Calculated properties

compound & space group & system & theory & result \\
\hline
Sc7 Te1 & No. 63 & Cl$_{Te}$ defect, substituted fraction x = 1/4 & r²SCAN & density of states N(E) averaged over approximately E$_F$ ± 0.4 eV 1.183 states/eV per atom \\
As6 La1 Y5 & No. 12 & neutral He$_{i}$ defect, cell size N$_{atoms}$ = 36 & r²SCAN & largest displacement of a host atom 0.083 Å \\
Ru6NiAl7 & R-3 & - & PBEsol & density of states N(E) averaged over approximately E$_F$ ± 0.4 eV 0.692 states/eV per atom \\
Ta5 W1(010) surface & No. 65 & 20.8 Å thick layer & HSE06 & calculated energy gap 0.00 eV \\